Calculated properties

RPBE on rescaled r2SCAN geometries run on TiSi (titanium monosilicide) (Pnma, No. 62), S_{i} defect, most stable position, S coordination: 4 Ti + 4 Si, S source: S2(g) (remark: not checked against measurements) finished: heat of solution without zero-point correction = 2.44 eV, impurity solution energy after r2SCAN zero-point correction = 2.49 eV
r²SCAN run on an extra Ir atom in amorphous Nb2O5, charge +3, mean over cells (remark: not checked against measurements; a learned potential made the glass; a lower path may be missing; a saddle is unconfirmed; the glass settles at the lowest site, which raises the barrier) finished: ΔE‡ for 10 Å migration from the lowest-energy site = 2.99 eV